First-principles data

When LaRhSe in P3m1 is calculated with DFT-r2SCAN, the ρλ along the worst axis is 180 ×10⁻¹⁶ Ω m².

When Sr$_{2}$MnRh$_{3}$Sb$_{4}$ in P-4m2 is calculated with DFT-r2SCAN, the ρλ along the worst axis is 86.8 ×10⁻¹⁶ Ω m².

When Ba2Ag3Zn in Fmmm is calculated with DFT-r2SCAN, the ρλ along the worst axis is 27.7 ×10⁻¹⁶ Ω m².

We ran DFT-r2SCAN on NbRu$_{2}$Zn in P4/mmm and found that its ρλ along the worst axis is 13.1 ×10⁻¹⁶ Ω m².

We ran DFT-r2SCAN on LaFeGa$_{4}$ in Pmma and found that its ρλ along the worst axis is 61.3 ×10⁻¹⁶ Ω m².

We ran DFT-r2SCAN on Sc$_{2}$TiNi$_{9}$ in P4/mmm and found that its ρλ along the worst axis is 18.9 ×10⁻¹⁶ Ω m² and its spin polarisation of the current is -1 %.

When Sr$_{2}$IrPt$_{3}$Si$_{4}$ in P-4m2 is calculated with DFT-r2SCAN, the ρλ along the worst axis is 152 ×10⁻¹⁶ Ω m².

When ScV$_{6}$Ga$_{6}$ in Immm is calculated with DFT-r2SCAN, the ρλ along the worst axis is 31.0 ×10⁻¹⁶ Ω m² and the spin polarisation of the current is 6 %.

We ran DFT-r2SCAN on TiTa$_{3}$S$_{6}$ in P6$_{3}$22 and found that its ρλ along the worst axis is 349 ×10⁻¹⁶ Ω m² and its spin polarisation of the current is 7 %.

We ran DFT-r2SCAN on Ca$_{3}$ScRh$_{8}$ in R3m and found that its ρλ along the worst axis is 11.2 ×10⁻¹⁶ Ω m².

We ran r2SCAN+rVV10 on Ba$_{3}$GaO in Pnma and found that its ρλ along the worst axis is 25.8 ×10⁻¹⁶ Ω m².

When CaIr$_{4}$B$_{4}$ in P4$_{2}$/n is calculated with DFT-r2SCAN, the ρλ along the worst axis is 40.5 ×10⁻¹⁶ Ω m².

We ran DFT-r2SCAN on Cr$_{2}$RuIr$_{9}$ in P4/mmm and found that its ρλ along the worst axis is 22.2 ×10⁻¹⁶ Ω m².

We ran DFT-r2SCAN on NiIr$_{5}$Ga$_{4}$ in P4/mmm and found that its ρλ along the worst axis is 39.3 ×10⁻¹⁶ Ω m² and its spin polarisation of the current is 25 %.

When Y$_{3}$MgCu$_{2}$ in P4/mmm is calculated with DFT-r2SCAN, the ρλ along the worst axis is 22.0 ×10⁻¹⁶ Ω m².

When MnAmO$_{3}$ in Pnma is calculated with r2SCAN+U, the ρλ along the worst axis is 505 ×10⁻¹⁶ Ω m² and the spin polarisation of the current is -45 %.

We ran r2SCAN+rVV10 on LaSb3 in C2/m and found that its ρλ along the worst axis is 103 ×10⁻¹⁶ Ω m².

When MgPd4Cu in C2/m is calculated with DFT-r2SCAN, the ρλ along the worst axis is 13.0 ×10⁻¹⁶ Ω m².

When Nb$_{3}$Ru$_{3}$Ge$_{2}$Si in P31m is calculated with DFT-r2SCAN, the ρλ along the worst axis is 33.2 ×10⁻¹⁶ Ω m².

We ran DFT-r2SCAN on MoRhPt$_{2}$ in I-4m2 and found that its ρλ along the worst axis is 9.21 ×10⁻¹⁶ Ω m².

We ran DFT-r2SCAN on Sr3AuZn3 in C2/m and found that its ρλ along the worst axis is 50.3 ×10⁻¹⁶ Ω m².

We ran DFT-r2SCAN on Pd$_{4}$Ag$_{3}$Au in I4/mmm and found that its ρλ along the worst axis is 11.8 ×10⁻¹⁶ Ω m².

We ran DFT-r2SCAN on SrCu$_{4}$AsP$_{2}$ in P4/mmm and found that its ρλ along the worst axis is 19.6 ×10⁻¹⁶ Ω m².

We ran r2SCAN+rVV10 on TlEuS$_{2}$ in R-3m and found that its ρλ along the worst axis is 196 ×10⁻¹⁶ Ω m².